Zr8V [I4/mmm] (+3% biaxial strain in the (001) plane) was studied in r²SCAN, where its cell length a equals 11.45 Å, its unit-cell edge length c equals 3.108 Å, its D_calc equals 6.368 g cm⁻³, its nearest-neighbor distance averaged over all atoms equals 3.010 Å, its shortest center-to-vertex distance in the Zr coordination polyhedron equals 2.932 Å and its maximum first-shell Zr–neighbour separation r_max equals 3.516 Å.
monoclinic Bi3SbSe2Te4 [Pm, #6] (+2% biaxial strain in (010), no Poisson relaxation) was studied in GW (G₀W₀@r²SCAN), where its calculated bandgap energy equals 0.72 eV.